Computed values

PET-OMat-S (machine-learned potential) run on Mg3HgTe3Se (space group R3m) finished: volume = 33.1 Å³/atom
r2SCAN+SOC run on Pd3Tl2Se2 (space group R-3m) finished: volume = 21.1 Å³/atom
PET-OMat-S (machine-learned potential) run on InBiTe2 (space group R-3m) finished: volume = 35.0 Å³/atom
DFT-PBEsol run on ScNbO4 (space group Cmmm) finished: volume = 11.8 Å³/atom
DFT-PBEsol run on MgInBi (space group F-43m) finished: volume = 28.7 Å³/atom
DFT-PBEsol run on Fe7Ga3 (space group C2/m) finished: volume = 11.7 Å³/atom
DFT-r2SCAN run on Ti6In6P2N (space group C2/m) finished: volume = 19.0 Å³/atom
r2SCAN+D4 run on Ga2Te5 (space group C2/m) finished: volume = 32.4 Å³/atom
PET-OMat-S (machine-learned potential) run on LaNiGe (space group P63/mmc) finished: volume = 21.3 Å³/atom
DFT-r2SCAN run on Mo3Ag (space group Cmmm) finished: volume = 16.0 Å³/atom
DFT-r2SCAN run on La5ScAs2S (space group Cm) finished: volume = 29.2 Å³/atom
PBEsol+SOC run on Li2HfTiRh2Pb2 (space group P-4m2) finished: volume = 16.2 Å³/atom
DFT-PBEsol run on EuCoRuSi2 (space group I-4m2) finished: volume = 15.9 Å³/atom
PET-MAD-S 1.6 (machine-learned potential) run on Ba2MgBi2 (space group Cmc21) finished: volume = 40.7 Å³/atom
EAM (force field) run on Zr3Co2Ag (space group P4/mmm) finished: volume = 17.5 Å³/atom
DFT-HSE06 run on Rb2LiRhBr6 (space group P-3m1) finished: volume = 31.4 Å³/atom
MACE-MPA-0+D3(BJ) (machine-learned potential) run on Al2PSb (space group R3m) finished: volume = 24.1 Å³/atom
PET-OMat-S (machine-learned potential) run on In2GaSb3 (space group C2/m) (remark: doubtful) finished: volume = 27.3 Å³/atom
MACE-MPA-0 (machine-learned potential) run on Li2PdZnO4 (space group P2/m) finished: volume = 9.8 Å³/atom
DFT-r2SCAN run on Pb2SnSSe2 (space group Imm2) finished: volume = 27.8 Å³/atom
DFT-r2SCAN run on InAu2Sb (space group Pmma) finished: volume = 23.0 Å³/atom
DFT-PBEsol run on BaPtO3 (space group P63mc) finished: volume = 15.4 Å³/atom
rev-vdW-DF2 run on VS3 (space group P-1) finished: volume = 17.2 Å³/atom
DFT-PBEsol run on Pb8Se3S3 (space group C2/m) finished: volume = 27.5 Å³/atom